MoOCl4* → MoCl4* + O* on Mo(110) precovered with 10.7 Si/nm², periodic surface cell of 1.12 square nanometres by harmonic transition-state theory on r2SCAN+rVV10//rev-vdW-DF2 (remark: the same calculation in rev-vdW-DF2 missed its lab check on clean surfaces' barriers; the surface itself rearranges; an adsorbed state may be short-lived; it may split as it lands; a ligand has nearly left the adsorbed molecule; may be too fast, as any rise to the separated fragments isn't counted) => 200 °C forward rate constant, log10(k/s⁻¹) 8.6, 300 °C forward rate constant, log10(k/s⁻¹) 9.2, 400 °C forward rate constant, log10(k/s⁻¹) 9.7
reaction Ru(C6H6)(chd)* → Ru(cyclo[CCHCHCHCHCH])(chd)* + H* on Ru(0001) precovered with 5.0 O per nm², 1.59 nm² cell, chd: 1,3-cyclohexadiene by harmonic transition-state theory on rev-vdW-DF2 (remark: this method missed its lab check on clean surfaces' barriers; may be too fast, as any rise to the separated fragments isn't counted) => 200 °C forward rate constant, log10(k/s⁻¹) 8.4, 300 °C forward rate constant, log10(k/s⁻¹) 9.2, 400 °C forward rate constant, log10(k/s⁻¹) 9.8